First-principles data

crystal	symmetry	theory	result	experiment
Zr2MoO6	P-1	r²SCAN+rVV10	E_f -3.11 eV atom⁻¹	-
V2SiO4	Fd-3m	GGA-PBE	magnetization M 0.00 μB per atom	-
K3VS4	I-43m	r²SCAN	calculated density 2.20 g cm⁻³; E_hull (compound itself excluded from the hull) 53 meV per atom; E_coh per atom 3.72 eV atom⁻¹	-
Ag2F	P-4m2	HSE	E_f -0.69 eV atom⁻¹	Ag2F (P-3m1): formation enthalpy = -50.3 kcal/mol